First-principles data

HfZrGe2S2 (P4mm), neutral Zr vacancy, 24-atom cell; TPSS; near-Fermi-level density of states (DOS, window half-width ≈ 0.4 eV) 0.214 states/eV per atom
tetragonal TiNbN2 (I41/amd, No. 141), S_{N}, 25% S; SCAN; near-Fermi-level density of states (DOS, window half-width ≈ 0.4 eV) 0.411 states/eV per atom
orthorhombic ordered W0.5Mo0.5Si2 (Cmme, No. 67), V_{W}⁰, 36-atom cell; r2SCAN meta-GGA; near-Fermi-level density of states (DOS, window half-width ≈ 0.4 eV) 0.125 states/eV per atom
shandite-type Rh3Pb2Se2, As_{Pb} (6-fold site), 1 in 8; DFT-LDA; near-Fermi-level density of states (DOS, window half-width ≈ 0.4 eV) 0.532 states/eV per atom
monoclinic Pt3PdSi4 (Pm, No. 6), As_{Si} (site 1 of 4), 25% As; r2SCAN meta-GGA; near-Fermi-level density of states (DOS, window half-width ≈ 0.4 eV) 0.303 states/eV per atom
InGaPSb (P3m1), under +2% of biaxial strain in the (0001) plane (on the ordered crystal's own axes); r2SCAN+SOC; near-Fermi-level density of states (DOS, window half-width ≈ 0.4 eV) 0.128 states/eV per atom
tetragonal Si2CGe (P-4m2, No. 115), Li_{i}⁰, 32-atom cell; revPBE+D3(BJ); near-Fermi-level density of states (DOS, window half-width ≈ 0.4 eV) 0.158 states/eV per atom
hexagonal NbMoS2Se2 (P-6m2, No. 187), In_{Nb}, 1 in 4; rev-vdW-DF2; near-Fermi-level density of states (DOS, window half-width ≈ 0.4 eV) 0.336 states/eV per atom
VSiC2 (P3m1); DFT (PBEsol) (remark: doubtful: the average over energy may be far from the value at the Fermi level itself, and can even change the other way); near-Fermi-level density of states (DOS, window half-width ≈ 0.4 eV) 0.432 states/eV per atom
monoclinic ordered BeSiAs1.5P0.5 (Pm, No. 6), Ga_{Si} (next to 2 As and 2 P), 1 in 8; DFT (PBEsol); near-Fermi-level density of states (DOS, window half-width ≈ 0.4 eV) 0.115 states/eV per atom
tetragonal Nb (columbium) (I4/mmm, No. 139), N_{i}⁰, under +1.5% of biaxial strain in the (001) plane, 32-atom cell; r2SCAN+D3(BJ); near-Fermi-level density of states (DOS, window half-width ≈ 0.4 eV) 1.090 states/eV per atom
rhombohedral Zr4C3N (R-3m, No. 166), N_{C}⁰ (site 1 of 2), 32-atom cell; DFT (PBEsol); near-Fermi-level density of states (DOS, window half-width ≈ 0.4 eV) 0.203 states/eV per atom
YCBr, N_{C} in a sheet, 12.5% N; DFT-LDA; near-Fermi-level density of states (DOS, window half-width ≈ 0.4 eV) 0.221 states/eV per atom
Ge6SnC (Cm); PBE+D3; near-Fermi-level density of states (DOS, window half-width ≈ 0.4 eV) 0.104 states/eV per atom
LuPdIn (P31m); r2SCAN meta-GGA; near-Fermi-level density of states (DOS, window half-width ≈ 0.4 eV) 0.543 states/eV per atom
monoclinic SnCuO2 (Pm, No. 6), V_{O}⁰ (site 1 of 6), 24-atom cell; DFT (PBE); near-Fermi-level density of states (DOS, window half-width ≈ 0.4 eV) 0.372 states/eV per atom